Calculated properties

r2SCAN on r2SCAN+rVV10 geometries predicts that a surface Ir atom (bonded to 9 Ir, and to O of the adsorbate; 0.1 Å above the adsorbate-free surface's top heavy atom) beside intact adsorbed EtOH on adsorbate-free Ir(111) (areal coverage of 0.98 per square nanometer) has an atoms-in-molecules (AIM) charge on Ir in the ground state of 0.11 e and a final-state Bader charge of Ir, including the core-hole charge of -0.05 e.